DFT results

According to HISS, MgCoNi3O8 (space group R-3m) (-3% biaxial strain in the (11-20) plane) (remark: doubtful: the cell isn't fully relaxed) has a density of states within about 0.4 eV of the Fermi energy of 0.386 states/eV per atom, a ΔE vs. the undeformed cell of 14.65 meV per atom and a mean in-plane normal stress in the tension-positive convention of -8.070 GPa.